First-principles data

Compound  Space group  Case  Functional  Remark  Result
Si3N4  P63/m  β-Si3N4-type structure, in biaxial tension in (10-10), equal strains in the plane, free along its normal  RPBE  not checked against measurements; the crystal gives way abruptly  biaxial σ_ideal (true stress, first peak) 38.1 GPa; engineering strain at the ideal biaxial strength 13 %
aluminium oxide (Al₂O₃)  R3̄c  corundum prototype, stretched to equal strain along both in-plane axes of (101̄0), perpendicular strain optimized  HSE06 on r2SCAN geometries  not checked against measurements; in r2SCAN an instability sets in before the peak  theoretical biaxial strength estimated at the peak-stress strain from r2SCAN 33.6 GPa
tantalum metal (Ta)  Im3̄m  biaxial tension, εxx = εyy, σzz = 0, z ⊥ (100)  RPBE  not checked against measurements; the functionals may not fail in the same way  biaxial σ_ideal (true stress, first peak) 5.95 GPa; engineering strain at the ideal biaxial strength 3.5 %
Mo  Im-3m  in biaxial tension in (110), equal strains in the plane, free along its normal  r²SCAN  not checked against measurements  biaxial σ_ideal (true stress, first peak) 23.2 GPa; engineering strain at the ideal biaxial strength 9.4 %; σ_ideal/M_biaxial 0.052
tungsten (W)  Im3̄m  biaxial tension, εxx = εyy, σzz = 0, z ⊥ (100)  RPBE  not checked against measurements  biaxial σ_ideal (true stress, first peak) 31.1 GPa; engineering strain at the ideal biaxial strength 8.7 %
silicon carbide (SiC)  P6₃mc  4H, equibiaxial tensile strain in the (112̄0) plane, out-of-plane stress relaxed  GGA-PBEsol  not checked against measurements  biaxial σ_ideal (true stress, first peak) 45.3 GPa; engineering strain at the ideal biaxial strength 16 %
tungsten disilicide (WSi₂)  I4/mmm  C11b-type, under equal biaxial tensile strains in (110), zero stress normal to the plane  r²SCAN  not checked against measurements; in r2SCAN an instability sets in before the peak  biaxial σ_ideal (true stress, first peak) 36.8 GPa; engineering strain at the ideal biaxial strength 14 %; σ_ideal/M_biaxial 0.060
copper (Cu)  Fm3̄m  biaxial tension, εxx = εyy, σzz = 0, z ⊥ (110)  GGA-PBEsol  not checked against measurements; in r2SCAN an instability sets in before the peak  biaxial σ_ideal (true stress, first peak) 25.9 GPa; engineering strain at the ideal biaxial strength 20 %
LN (LiNbO₃)  R3c  LiNbO₃ structure, (0001) biaxial tension, equal in-plane strains, zero out-of-plane normal stress  HSE06 on r2SCAN geometries  not checked against measurements; in r2SCAN an instability sets in before the peak  theoretical biaxial strength estimated at the peak-stress strain from r2SCAN 8.90 GPa
tantalum mononitride (TaN)  P6̄m2  WC structure, (101̄0) biaxial tension, equal in-plane strains, zero out-of-plane normal stress  RPBE  not checked against measurements  biaxial σ_ideal (true stress, first peak) 51.0 GPa; engineering strain at the ideal biaxial strength 15 %
cobalt disilicide (CoSi₂)  Fm3̄m  fluorite structure, equibiaxial tensile strain in the (100) plane, relaxed along the plane normal  RPBE  not checked against measurements; in r2SCAN an instability sets in before the peak  biaxial σ_ideal (true stress, first peak) 27.7 GPa; engineering strain at the ideal biaxial strength 24 %
nickel monoaluminide (NiAl)  Pm3̄m  biaxial tension, εxx = εyy, σzz = 0, z ⊥ (111)  r²SCAN  not checked against measurements; in r2SCAN an instability sets in before the peak  biaxial σ_ideal (true stress, first peak) 31.1 GPa; engineering strain at the ideal biaxial strength 18 %; σ_ideal/M_biaxial 0.078
Ga2O3  C2/m  β-gallia-type structure, axes b < c < a, β = 104°, in biaxial tension in (100), equal strains in the plane, free along its normal  RPBE  not checked against measurements; in r2SCAN an instability sets in before the peak  biaxial σ_ideal (true stress, first peak) 9.83 GPa; engineering strain at the ideal biaxial strength 6.8 %
ruthenium aluminide (RuAl)  Pm3̄m  biaxial tension, εxx = εyy, σzz = 0, z ⊥ (100)  r²SCAN  not checked against measurements; run without spin, though a magnetic state lies lower at the highest stress; in r2SCAN an instability sets in before the peak  biaxial σ_ideal (true stress, first peak) 33.4 GPa; engineering strain at the ideal biaxial strength 16 %; σ_ideal/M_biaxial 0.094
Si  Fd-3m  in biaxial tension in (111), equal strains in the plane, free along its normal  GGA-PBEsol  not checked against measurements  biaxial σ_ideal (true stress, first peak) 17.9 GPa; engineering strain at the ideal biaxial strength 20 %
gallium(III) arsenide (GaAs)  F4̄3m  biaxial tension, εxx = εyy, σzz = 0, z ⊥ (110)  HSE06 on r2SCAN geometries  not checked against measurements  theoretical biaxial strength estimated at the peak-stress strain from r2SCAN 12.9 GPa